Computed values

tetragonal ILuO in P4/nmm, tetragonal, absolute temperature 300 K / r2SCAN+rVV10 / phonon frequency below which 50% of the heat is carried for a grain size of 100 nm 74 cm-1 / phonon frequency below which 90% of the heat is carried for a grain size of 100 nm 435 cm-1
cubic IrPTe in P213, cubic, holes / r2SCAN + spin-orbit coupling (remark: The undoped crystal's own electrons and holes change the coefficient by 10 μV/K or more up to 10¹⁸ per cm³ at 900 K, and the second set's often at heavier doping and lower temperature too. Those values hang on the gap, and on giving electrons and holes the same relaxation time. r2SCAN usually makes a gap too narrow. HSE06 gives these bands a gap of 1.45 eV) / maximum PF/τ at room temperature 17 ×10¹⁰ W/(m K² s) / maximum PF/τ at 600 K 43 ×10¹⁰ W/(m K² s) / maximum PF/τ at 900 K 60 ×10¹⁰ W/(m K² s)
hexagonal Ce3GaMnS7 in P63, hexagonal, absolute temperature 600 K / r2SCAN meta-GGA / intragrain lattice thermal conductivity along a for a grain size of 100 nm 0.74 W/m·K / single-grain lattice thermal conductivity κ_l (b axis, 100 nm grain) 0.74 W/m·K / c-axis κ_ph within one 100 nm crystallite 1.0 W/m·K
trigonal ordered Mg0.5Hg0.5S in P3m1, trigonal / r2SCAN meta-GGA / Mg-projected mean phonon frequency 248 cm-1 / Hg-projected mean phonon frequency 57 cm-1 / S-projected mean phonon frequency 236 cm-1
hexagonal Al3Ca2Cu in P63/mmc, hexagonal / r2SCAN meta-GGA / ρ_a(300 K) 19 μΩ cm / electrical resistivity along the c axis at room temperature 30 μΩ cm
monoclinic AsRhS4 in C2/m, monoclinic, electrons / HSE06 + spin-orbit coupling / thermopower at 900 K for a doping level of 1e+18 cm⁻³ -738 μV K⁻¹ / thermopower at 900 K for a doping level of 1e+19 cm⁻³ -546 μV K⁻¹ / thermopower at 900 K for a doping level of 1e+20 cm⁻³ -353 μV K⁻¹ / thermopower at 900 K for a doping level of 1e+21 cm⁻³ -184 μV K⁻¹
tetragonal GeHf2O8Zr in I-42m, tetragonal, electrons / HSE06 + spin-orbit coupling / thermopower at room temperature for a doping level of 1e+18 cm⁻³ -708 μV K⁻¹ / thermopower at room temperature for a doping level of 1e+19 cm⁻³ -510 μV K⁻¹ / thermopower at room temperature for a doping level of 1e+20 cm⁻³ -317 μV K⁻¹ / thermopower at room temperature for a doping level of 1e+21 cm⁻³ -150 μV K⁻¹
triclinic C4H6FKN2O6S in P-1, triclinic / r2SCAN+rVV10 and r2SCAN / centre of the most intense infrared absorption band 3253 cm-1 / integrated IR intensity (strongest peak) 1696 km/mol / total IR intensity 10995 km/mol / maximum polar-mode LO frequency ω_LO 3639 cm-1